Simulation summary

With transition-state theory on r2SCAN+rVV10, we obtain for the reaction Ru(tmm)(CO)3 → C7H5O3Ru* + H* (by C-H scission; Ru(tmm)(CO)3 = tricarbonyl(trimethylenemethane)ruthenium) at a full inhibitor layer of FC6H4NH2 (bound by FC6H4NH2 → C6H5NF* + ½ H2; 2.5 per nm²) on clean Ru(0001) surface (at a gas pressure of 10 Pa, in a 1.57 nm² simulation cell) (remark: not checked against measurements; assumes that the H is carried off; from a constrained structure, not a true saddle; the top may be a constrained point on the way into the layer; with estimated vibrations) a base-10 logarithm of the per-site net rate in s⁻¹ at 150 °C, assuming no competing reactions of -10.6, a base-10 logarithm of the per-site net rate in s⁻¹ at 250 °C, assuming no competing reactions of -8.8 and a base-10 logarithm of the per-site net rate in s⁻¹ at 350 °C, assuming no competing reactions of -7.6. With transition-state theory on ωB97M-V//r2SCAN+rVV10, we obtain for the reaction O-[C5H10F3Si]* + MoO2Cl2 → O-MoOCl2(O[C5H10F3Si])* at a full inhibitor layer of (dimethylamino)dimethyl(3,3,3-trifluoropropyl)silane (bound by SiMe2(C2H4CF3)(NMe2) + H* → SiC5H10F3* + C2H7N; 2.1 per nm²) on amorphous SiO$_{2}$ with 4.1 OH/nm² (at a gas pressure of 10 Pa, in a 1.45 nm² simulation cell) (remark: not checked against measurements; an unconfirmed saddle; one patch of a glass that a learned potential made; the slab has a lower form; with estimated vibrations) a log10 of the first-order rate constant for reaction of the adsorbed species, in s⁻¹, at 400 °C of -2.1. Calculations on the reaction Ru(C5H5)(CO)2* + H2 → RuH(C5H5)(CO)2* + H* (with that H on an atom that held the fragment) on β-Si3N4(0001) with 6.0 OH and 6.0 NH per nm², carrying the product of O-H* + RuCpEt(CO)2 → O-Ru(C5H5)(CO)2* + C2H6 (A = 1.50 nm² per cell) with r2SCAN+rVV10 (remark: the slab has a lower form) yield a H–O separation at the saddle point for the bond that forms of 1.95 Å, a Ru–H separation at the saddle point for the bond that forms of 2.26 Å, an interatomic H–H distance at the TS for a bond that breaks of 0.77 Å, a lower bound on the imaginary frequency of the transition state of 356 cm⁻¹ and a ΔE$_{ZPE}$ of the transition state with respect to the isolated reactants of 0.09 eV. Calculations on the reaction [C6H5N]H* + Hf(NMe2)4 → [C6H5N]Hf(NMe2)3* + HNMe2 (Hf(NMe2)4 = tetrakis(dimethylamido)hafnium) at a full inhibitor layer of aniline (bound by aniline → C6H6N* + H*; 1.7 per nm²), less one molecule per cell, on bare amorphous HfO2 (1.19 nm² cell) with r2SCAN+rVV10 (remark: one patch of a glass that a learned potential made; the reference layer relaxed to a lower form) yield a Bader charge on the reacting H atom in the transition state of 0.47 e and a Bader charge on the reacting Hf atom in the transition state of 2.55 e. With optB88-vdW//r2SCAN+rVV10, we obtain for the reaction Ru(dmbd)(CO)2* + H2 → RuH(CO)2(dmbd·H)* (and then RuC8H12O2 leaves to the gas) on Si(100)-(2×1), with one H on each dimer atom, carrying the product of Ru(dmbd)(CO)3 → Ru(dmbd)(CO)2* + CO (A = 1.18 nm² per cell) (remark: not checked against measurements) a reaction energy before product desorption, relative to the separated reactants of 0.18 eV, an energy of the separated products relative to the separated reactants of 0.73 eV and a desorption energy of the gaseous by-product of 0.55 eV. With rev-vdW-DF2//r2SCAN+rVV10, we obtain for the reaction Ru(Et-chd)* + H2 → Ru(H2)* + Et-chd (with the co-reactant's H-H bond parted) on amorphous Ta2O5 with 4.7 OH per nm², carrying the product of Ru(PhEt)(Et-chd) → RuC8H12* + C8H10* (and then C8H10 leaves to the gas) (A = 1.27 nm² per cell) (remark: not checked against measurements; one patch of a glass that a learned potential made; the precursor's own reaction is doubtful; the slab has a lower form) an energy of the separated products relative to the separated reactants of 0.94 eV. Calculations on the reaction Hf(NMe2)4 → C8H23HfN4* + H* (by C-H scission; Hf(NMe2)4 = tetrakis(dimethylamido)hafnium) at a full inhibitor layer of butylphosphonic acid (bound by BuPO3H2 → PC4H10O3* + ½ H2; 4.8 per nm²) on clean Pt(111) surface (at a gas pressure of 10 Pa, in a 1.67 nm² simulation cell) with transition-state theory on r2SCAN+rVV10 (remark: not checked against measurements; from a constrained structure, not a true saddle; its electronic state is in doubt; other bonds change too; with estimated vibrations) yield a log10 of the first-order pre-exponential factor for reaction of the adsorbed species in s⁻¹ at 250 °C of 13.1 and a log10 of the first-order rate constant for reaction of the adsorbed species, in s⁻¹, at 250 °C of -44.8. With r2SCAN+rVV10, we obtain for the reaction [C2H3O2]* + MoO2Cl2 → Cl* + [C2H3O2]MoO2Cl* at a full inhibitor layer of acetic acid (bound by AcOH → C2H3O2* + ½ H2; 5.2 per nm²) on uncovered cubic TaN(100) in a distorted form (A = 1.54 nm² per cell) (remark: not checked against measurements; in the adsorbed product the ligand only bridges to the surface; its electronic state is in doubt; the ideal slab's distortion is peculiar to this cell) a reaction energy before product desorption, relative to the separated reactants of -0.73 eV. Calculations on the reaction MoOCl4 → MoCl2* + O* + Cl* + Cl* (in which further bonds part too) on W(110) with a (2×1) overlayer of 0.5 ML O in threefold hollow sites (A = 1.13 nm² per cell) with RPBE//r2SCAN+rVV10 (remark: not checked against measurements) yield a reaction energy before product desorption, relative to the separated reactants of -1.95 eV. With rev-vdW-DF2//r2SCAN+rVV10, we obtain for MoCl5 adsorbed on a full inhibitor layer of iodoethane (bound by EtI → C2H5* + I*; 1.7 per nm²), less one molecule per cell, on bare TiN(100) slab (A = 1.78 nm² per cell) (remark: not checked against measurements; its electronic state is in doubt; the inhibitors move aside, over an unknown barrier) a non-dissociative adsorption energy (negative if bound) of -5.44 eV. With optB88-vdW//r2SCAN+rVV10, we obtain for the reaction [C6H6N]* + Ru(tmm)(CO)3 → [C6H6N]Ru(tmm)(CO)2* + CO (Ru(tmm)(CO)3 = tricarbonyl(trimethylenemethane)ruthenium) at a full inhibitor layer of aniline (bound by aniline → C6H6N* + ½ H2; 3.0 per nm²), less one molecule per cell, on clean Rh(111) surface (A = 0.99 nm² per cell) (remark: not checked against measurements; from a constrained structure, not a true saddle; its electronic state is in doubt; r2SCAN+rVV10's magnetism here may be an artefact) an apparent activation energy relative to the separated reactants of -0.37 eV and a reaction barrier from the adsorbed state of 0.49 eV. With transition-state theory on optB88-vdW//r2SCAN+rVV10, we obtain for the reaction [C6H6N]* + Ru(tmm)(CO)3 → [C6H6N]Ru(tmm)(CO)2* + CO (Ru(tmm)(CO)3 = tricarbonyl(trimethylenemethane)ruthenium) at a full inhibitor layer of aniline (bound by aniline → C6H6N* + H*; 2.7 per nm²), less one molecule per cell, on bare amorphous Al$_{2}$O$_{3}$ substrate (at a gas pressure of 10 Pa, in a 1.11 nm² simulation cell) (remark: not checked against measurements; from a constrained structure, not a true saddle; one patch of a glass that a learned potential made; with estimated vibrations) a base-10 logarithm of the per-site net rate in s⁻¹ at 150 °C, assuming no competing reactions of -17.6, a base-10 logarithm of the per-site net rate in s⁻¹ at 250 °C, assuming no competing reactions of -14.0 and a base-10 logarithm of the per-site net rate in s⁻¹ at 350 °C, assuming no competing reactions of -11.7. With transition-state theory on optB88-vdW//r2SCAN+rVV10, we obtain for the reaction Ru(cymene)(chd·H)* + H2 → RuH(cymene)(chd·H)* + H* (with that H on an atom that held the fragment) on hydroxylated monoclinic ZrO2(-111), with 4.5 bridging OH per nm², carrying the product of O-H* + Ru(cymene)(chd) → O-Ru(cymene)(chd·H)* (at a gas pressure of 10 Pa, in a 1.33 nm² simulation cell) (remark: not checked against measurements; a lower path may exist; with estimated vibrations) an Arrhenius activation energy referenced to the adsorbed state at 250 °C of 0.77 eV, a log10 of the first-order rate constant for reaction of the adsorbed species, in s⁻¹, at 250 °C of 5.2, a log10 of the rate constant of the reverse reaction in s⁻¹ at 250 °C of 7.7 and a log10 of forward reaction events per site per second at 250 °C, disregarding the reverse reaction of -3.6. With transition-state theory on rev-vdW-DF2//r2SCAN+rVV10, we obtain for the reaction C4H9S* + H2 → Et2S + H* at a full inhibitor layer of diethyl sulfide (bound by Et2S → C4H9S* + ½ H2; 2.7 per nm²) on clean Cu(111) surface (at a gas pressure of 10 Pa, in a 1.48 nm² simulation cell) (remark: r2SCAN+rVV10 missed its lab check on layers' densities and losses; other bonds change too) a base-10 logarithm of the per-site net rate in s⁻¹ at 150 °C, assuming no competing reactions of -3.9, a base-10 logarithm of the per-site net rate in s⁻¹ at 250 °C, assuming no competing reactions of -2.6, a base-10 logarithm of the per-site net rate in s⁻¹ at 350 °C, assuming no competing reactions of -1.7 and a base-10 logarithm of the per-site net rate in s⁻¹ at 450 °C, assuming no competing reactions of -1.0. With optB88-vdW//r2SCAN+rVV10, we obtain for the reaction O-H* + Hf(MeCp)2Me(OMe) → O-Hf(MeCp)2(OMe)* + CH4 (Hf(MeCp)2Me(OMe) = methoxo(methyl)bis(methylcyclopentadienyl)hafnium) on amorphous InGaZnO$_{4}$ with 6.9 OH/nm² (A = 1.16 nm² per cell) (remark: r2SCAN+rVV10 missed its lab check on barriers; one patch of a glass that a learned potential made; the slab has a lower form) a reaction barrier from the adsorbed state of 0.57 eV and an apparent activation energy relative to the separated reactants of -1.17 eV. Calculations on the initial uptake of SnCl4 with no inhibitor on hydrogen-terminated germanium (100) (2×1, one hydrogen per dimer atom) compared to amorphous SiO$_{2}$ with 4.1 OH groups per square nanometer (gas-phase precursor at a pressure of 10 Pa) with transition-state theory on rev-vdW-DF2//r2SCAN+rVV10 (no better than guessing on published processes) (remark: this method missed its lab check on sticking probabilities; first steps on ideal surfaces, not a film's selectivity; one patch of a glass that a learned potential made; the limits are for a further step that takes 1 s or no time; the slab has a lower form; this approach missed its lab check on selectivity; uptake on H-terminated Ge is rough; uptake on SiO2 may be too low) yield a lower-bound log10 uptake selectivity (rate on H-terminated Ge over rate on SiO$_{2}$) at 250 °C of -3.7, a lower-bound log10 uptake selectivity (rate on H-terminated Ge over rate on SiO$_{2}$) at 400 °C of -2.6, an upper bound on log₁₀[r$_{uptake}$(H-terminated Ge)/r$_{uptake}$(SiO$_{2}$)] at T = 250 °C of -2.2 and an upper bound on log₁₀[r$_{uptake}$(H-terminated Ge)/r$_{uptake}$(SiO$_{2}$)] at T = 400 °C of -1.5. With transition-state theory on ωB97M-V//r2SCAN+rVV10, we obtain for H2 adsorbed on AlN(0001), with NH2 on three in four of the top Al atoms and NH3 on the rest, carrying the product of N-H* + Ru(acac)2(CO)2 → N-Ru(acac)(CO)2* + Hacac (at a gas pressure of 10 Pa, in a 1.00 nm² simulation cell) (remark: not checked against measurements; the polar slab has an unscreened field; the precursor's own reaction is doubtful) a log10 of the fractional coverage of physisorbed or chemisorbed intact molecules in equilibrium with the gas at 250 °C, not counting reactions of -7.8. With rev-vdW-DF2//r2SCAN+rVV10, we obtain for the reaction Ge-H* + Ru(EtCp)2 → Ge-Ru(EtCp)* + EtCpH (Ru(EtCp)2 = bis(ethylcyclopentadienyl)ruthenium) on Si$_{0.5}$Ge$_{0.5}$(100) with Si–Ge dimers each carrying OH on the Si and H on the Ge, the OH alternating sides along the row (A = 1.22 nm² per cell) (remark: r2SCAN+rVV10 missed its lab check on barriers; a lower path may exist; crowded by its periodic images; one random arrangement of the alloy) a reaction barrier from the adsorbed state of 1.90 eV and an apparent activation energy relative to the separated reactants of 1.00 eV. With transition-state theory on HSE06-D3(BJ)//r2SCAN+rVV10, we obtain for the reaction O-H* + Ru(tmm)(CO)3 → O-Ru(CO)3(tmm·H)* (Ru(tmm)(CO)3 = tricarbonyl(trimethylenemethane)ruthenium) at a full inhibitor layer of pyridine (bound by pyridine → C5H4N* + H*; 2.0 per nm²), less one molecule per cell, on a-MoO$_{3}$ surface (4.1 OH nm⁻²) representing the native oxide of molybdenum (at a gas pressure of 10 Pa, in a 1.46 nm² simulation cell) (remark: not checked against measurements; a structure isn't fully relaxed; from a constrained structure, not a true saddle; one patch of a glass that a learned potential made; the product can fall back, so it assumes a further step that takes 1 s; with estimated vibrations) a base-10 logarithm of the per-site net rate in s⁻¹ at 150 °C, assuming no competing reactions of -8.5, a base-10 logarithm of the per-site net rate in s⁻¹ at 250 °C, assuming no competing reactions of -9.4 and a base-10 logarithm of the per-site net rate in s⁻¹ at 350 °C, assuming no competing reactions of -10.1. Calculations on bis(ethylcyclopentadienyl)ruthenium adsorbed on a full inhibitor layer of butanethiol (bound by BuSH + OH* → C4H9S* + H2O; 5.5 per nm²), less one molecule per cell, on (0001)-oriented wurtzite ZnO with a hydroxyl-terminated surface carrying 5.6 bridged OH groups/nm² (A = 1.44 nm² per cell) with transition-state theory on HSE06-D3(BJ)//r2SCAN+rVV10 (remark: not checked against measurements; the polar slab has an unscreened field; with estimated vibrations) yield a log10(k$_{des}$/s⁻¹) for molecular desorption at 150 °C of 12.8.